Calculated properties

PBE0-1/3 predicts that CdAl4P4Te in R3m has a computed band gap Eg of 2.00 eV.

HSE06 gives Pb3MgHg2Te6 in Cmmm (at 4 GPa) a computed band gap Eg of 0.00 eV.

HSE06 gives PtCu2Al4 in C2/m a computed band gap Eg of 0.00 eV.

revM06 gives C2H4Sb4 in Cc (at 1.5 GPa) a computed band gap Eg of 1.98 eV.

PBEsol gives La4Ir3Ge in Pmm2 (at 1.5 GPa) a computed band gap Eg of 0.00 eV.

HSE06 gives CoPtNiSi3 in Pmm2 (-2.4% uniaxial strain along [100]) a computed band gap Eg of 0.00 eV.

HSE06 predicts that TiNi4Al5 in P4/mmm (+1% biaxial strain in the (001) plane) has a computed band gap Eg of 0.00 eV.

DD-RSH-CAM predicts that 36H-SiC in P3m1 has a computed band gap Eg of 2.92 eV. Experiment gives SiC (α, P63mc) a band gap of 2.9 eV (indirect, approximate).

r²SCAN gives NiCu6Zn in P4/mmm (-0.75% biaxial strain in the (001) plane) a computed band gap Eg of 0.00 eV.

AM05 gives Ru3Pd3Al5Ge in Cmm2 a computed band gap Eg of 0.00 eV.

r2SCANh gives NiTeMoO6 in P21212 (remark: not the ground state) a computed band gap Eg of 3.59 eV.

DD-RSH-CAM gives Al5P3As2 in C2 a computed band gap Eg of 2.25 eV.

HSE06+D3 predicts that Ga4Al4Se7S in P3m1 (at 3 GPa) has a computed band gap Eg of 1.52 eV.

HSE06 gives SrPdSb2O6 in R3 a computed band gap Eg of 1.51 eV.

PBEsol gives NbRu2Cu in P4/mmm (on the lattice of NbRu2Pt) a computed band gap Eg of 0.00 eV.

r2SCANh gives InGaAl3Sb5 in Cm (+1.6% biaxial strain in the (001) plane) a computed band gap Eg of 1.29 eV.